Calculated properties

Calculations on silver volume diffusion in crystalline fcc rhodium with PBEsol (remark: the same calculation in r2SCAN missed its lab check) yield an energy of the substitutional Ag above the most stable state of Ag there of 0.00 eV and an energy of the pair of substitutional Ag and a vacancy on Rh sites above the most stable state of Ag there of 1.84 eV.